{"formula": "Li3SbO4", "sg": "P2/c", "case": "(010) surface, 12.2 Å film", "xc": "PBEsol+D3(BJ)", "electron affinity χ [eV]": 4.36}
{"formula": "monoclinic Rb2CaBr4", "sg": "C2/m", "case": "(001) facet, 8.1 Å film", "xc": "DFT-r2SCAN", "electron affinity χ [eV]": 1.05}
{"formula": "orthorhombic RbAgH2Br4", "sg": "I222", "case": "(010) facet, 12.1 Å film", "xc": "TPSS", "electron affinity χ [eV]": 2.57}
{"formula": "CdO", "sg": "Fm-3m", "case": "(001) surface, 21.2 Å film", "xc": "DFT-r2SCAN", "electron affinity χ [eV]": 4.88}
{"formula": "trigonal InGa3P3Sb", "sg": "P3m1", "case": "(11-20) facet, 10.1 Å film", "xc": "DFT-PBEsol", "electron affinity χ [eV]": 3.95}
{"formula": "orthorhombic AgF3", "sg": "Pnma", "case": "(100) facet, 8.6 Å film", "xc": "DFT-HSE06", "remark": "doubtful", "electron affinity χ [eV]": 8.93}
{"formula": "tetragonal Cs2MoOBr5", "sg": "I4mm", "case": "(100) facet, 15.0 Å film", "xc": "DFT-PBEsol", "electron affinity χ [eV]": 4.86}
{"formula": "rhombohedral ordered In0.75Al0.25N", "sg": "R-3m", "case": "(11-20) facet, 8.0 Å film", "xc": "DFT-HSE06", "electron affinity χ [eV]": 4.72}
{"formula": "cubic MnO2", "sg": "Fd-3m", "case": "(001) facet, 8.0 Å film", "xc": "DFT-r2SCAN", "remark": "not the ground state", "electron affinity χ [eV]": 5.40, "experiment": "MnO2 (β, P42/mnm): electron affinity = 5.29 eV (pyrolytic, high vacuum after heat treatment)"}
{"formula": "HfS2", "case": "titanium on the hafnium site (TiHf) in a sheet, 25% Ti", "xc": "WC", "electron affinity χ [eV]": 5.55}
{"formula": "tetragonal Rb2PdI6", "sg": "I4/m", "case": "(101) facet, 19.0 Å film", "xc": "LAK", "electron affinity χ [eV]": 5.13}
{"formula": "monoclinic RbTlS", "sg": "C2/m", "case": "(110) facet, 4.2 Å film", "xc": "DFT (LDA)", "electron affinity χ [eV]": 2.06}
{"formula": "tetragonal Sr2Sb2Te", "sg": "I4/mmm", "case": "(101) facet, 8.3 Å film", "xc": "MS0", "electron affinity χ [eV]": 2.52}
{"formula": "HgZn2Se2Te", "sg": "P3m1", "case": "(11-20) surface, 8.4 Å film", "xc": "DFT-PBEsol", "electron affinity χ [eV]": 4.23}
{"formula": "monoclinic HfSn2S4Se2", "sg": "C2/m", "case": "nanosheet, 2 layers", "xc": "r2SCAN+D3(BJ)", "electron affinity χ [eV]": 5.53}
{"formula": "Li2TeS3", "sg": "P21/c", "case": "(001) surface, 7.7 Å film", "xc": "sX-LDA", "electron affinity χ [eV]": 4.53}
{"formula": "Ruddlesden–Popper K2NiF4", "case": "(001) facet, 13.0 Å film", "xc": "DFT-HSE06", "remark": "not the ground state; doubtful", "electron affinity χ [eV]": 0.57}
{"formula": "FeWO4Cl", "sg": "P4/nmm", "case": "sheet, 2 layers", "xc": "HISS", "remark": "not the ground state", "electron affinity χ [eV]": 5.98}
{"formula": "tetragonal Sc2MoO6", "sg": "P42/mnm", "case": "(001) facet, 13.9 Å film", "xc": "r2SCAN+D3(BJ)-ATM", "electron affinity χ [eV]": 2.51}
{"formula": "tetragonal Cu2MnSiS4", "sg": "I-42m", "case": "(100) facet, 5.3 Å film", "xc": "DFT-HSE06", "electron affinity χ [eV]": 3.22}
{"formula": "In2STe2", "sg": "Imm2", "case": "(100) surface, 4.4 Å film", "xc": "r2SCAN+D4", "electron affinity χ [eV]": 3.88}
{"formula": "CuC4N2H4Cl2", "case": "nanosheet", "xc": "TASK", "electron affinity χ [eV]": 4.69}
{"formula": "tetragonal Lu2MoO6", "sg": "I-42m", "case": "(101) facet, 3.9 Å film", "xc": "DFT-PBEsol", "electron affinity χ [eV]": 3.27}
{"formula": "tetragonal Cs2GeF2Cl4", "sg": "I4/mmm", "case": "(100) facet, 10.5 Å film", "xc": "DFT-HSE06", "electron affinity χ [eV]": 2.97}
{"formula": "orthorhombic CdGaNO", "sg": "Pca21", "case": "(010) facet, 13.8 Å film", "xc": "DFT (LDA)", "electron affinity χ [eV]": 4.65}
{"formula": "hexagonal CmCl3", "sg": "P63/m", "case": "(0001) facet, 6.2 Å film", "xc": "optPBE-vdW", "electron affinity χ [eV]": 4.51}
{"formula": "KGdTe4", "sg": "P4/nbm", "case": "(100) surface, 13.5 Å film", "xc": "DFT-PBEsol", "electron affinity χ [eV]": 3.98}
{"formula": "tetragonal BaSe2S", "sg": "P-421m", "case": "(100) facet, 14.1 Å film", "xc": "mTASK", "electron affinity χ [eV]": 3.13}
{"formula": "orthorhombic CsRbPdSe2", "sg": "Imm2", "case": "(010) facet, 11.4 Å film", "xc": "HSE12", "electron affinity χ [eV]": 3.24}
{"formula": "MgCu2GeSe4", "sg": "I-42m", "case": "(100) surface, 11.4 Å film", "xc": "DFT-PBEsol", "electron affinity χ [eV]": 5.07}
{"formula": "orthorhombic RbK2I3", "sg": "Immm", "case": "(100) facet, 10.0 Å film", "xc": "DFT-PBEsol", "electron affinity χ [eV]": 1.86}
{"formula": "SrFeO2Cl", "sg": "C2/m", "case": "(110) surface, 10.8 Å film", "xc": "DFT-r2SCAN", "remark": "not the ground state", "electron affinity χ [eV]": 3.53}